{"formula": "LaCoCuSi₂", "sg": "I-4m2, tetragonal", "xc": "PET-OMat-S (machine-learned potential)", "energy of formation [eV/atom]": -0.6}
{"formula": "MnCdTe2", "sg": "P-3m1", "xc": "PET-OMat-S (machine-learned potential)", "energy of formation [eV/atom]": -0.2}
{"formula": "InLiH₂F₂", "sg": "R3m, rhombohedral", "case": "pressure: 2 GPa", "xc": "optB88-vdW", "hole mass (harmonic mean over directions) [m_e]": 0.831}
{"formula": "Zr₃Si₅C₈", "sg": "P3m1, trigonal", "case": "uniaxial strain ε = +2% along [0001]", "xc": "PBE", "lowest optical phonon at the zone centre (negative if imaginary) [cm⁻¹]": -29.23}
{"formula": "B2 PdMn", "sg": "Pm-3m", "xc": "PBEsol", "remark": "not the ground state; doubtful", "mean Fermi velocity [10⁵ m/s]": 4.860}
{"formula": "Au₂NaClBr₂", "sg": "P3m1, trigonal", "case": "pressure: 1 GPa", "xc": "PBE+D4", "volume [Å³/atom]": 23}
{"formula": "NaBiTe₂", "sg": "I4₁/amd, tetragonal", "xc": "PBEsol", "mean electron mass [m_e]": 0.06}
{"formula": "ordered In₁.₅Al₁.₅NAs₂", "sg": "P3m1, trigonal", "case": "at the lattice parameters of In₃Al₃N₂P₄", "xc": "PBEsol", "density of states within about 0.4 eV of the Fermi level [states/eV per atom]": 0.110}
{"formula": "Ba2SnPbO6", "sg": "P4/mmm", "xc": "MACE-MPA-0 (machine-learned potential)", "volume [Å³/atom]": 16}
{"formula": "CoS", "sg": "P63/mmc", "case": "at 7.5 GPa", "xc": "PBEsol", "lattice constant a [Å]": 3.267, "lattice constant c [Å]": 4.992, "density [g/cm³]": 6.548, "mean distance to the nearest neighbour [Å]": 2.262, "mean distance from the Co site to its 6 nearest neighbours [Å]": 2.262, "observed": "CoS (P63/mmc) at ambient pressure: density = 5.45 g/cm³ (sulfur-rich CoS1+x, x = 0.04-0.13); CoS (β, NiAs type, P63/mmc) at ambient pressure: a = 3.37, c = 5.14 Å"}
{"formula": "Ru₂CoPdSi₈", "sg": "R3m, rhombohedral", "xc": "LDA", "remark": "doubtful: it includes the strain energy of another functional's geometry", "energy of formation [eV/atom]": -0.4}
{"formula": "Hf2Ti3CN4", "sg": "C2/m", "case": "+3% biaxial strain in the (100) plane", "xc": "PET-OMat-S (machine-learned potential)", "energy relative to the unstrained cell [meV/atom]": 31.00, "mean in-plane stress, positive in tension [GPa]": 14.56}
{"formula": "Sr2WO4", "sg": "I4/mmm", "xc": "PET-OMat-S (machine-learned potential)", "bulk modulus [GPa]": 117}
{"formula": "Ni₃SO₆", "sg": "R3, rhombohedral", "case": "antiferromagnetic order between adjacent (10-10) planes", "xc": "PBE", "net moment [μB/atom]": 0.0}
{"formula": "ordered Ga₀.₅Al₀.₅Sb", "sg": "Pmc2₁, orthorhombic", "xc": "PBEsol", "hole mass (harmonic mean over directions) [m_e]": 0.116}
{"formula": "TiTaNbSi₆", "sg": "P2, monoclinic", "xc": "PBEsol", "energy of formation [eV/atom]": -0.7}